CuPtO3 (space group R-3, No. 148) by DFT (PBEsol) -> theoretical band gap Eg 0.00 eV
wolframite-type MgWO4 (space group P2/c) by r2SCAN meta-GGA -> theoretical band gap Eg 3.80 eV; vs expt.: band gap 4.06 eV (wolframite, direct, optical absorption)
Na2AgCl3 (space group Immm, No. 71) by PBE0 -> theoretical band gap Eg 4.69 eV
SbSO (space group I4/mmm), +2% uniaxial strain along [110] by r2SCAN+D3(BJ)-ATM+SOC -> theoretical band gap Eg 0.00 eV